Calculated properties

1. Cr1 O11 Ti4 [P2₁/m, monoclinic]: r2SCAN+rVV10 volume 11.2 Å³/atom
2. Cl1 Cu1 S5 Zn5 [Pmc2₁, orthorhombic]: r2SCAN+rVV10 volume 19.4 Å³/atom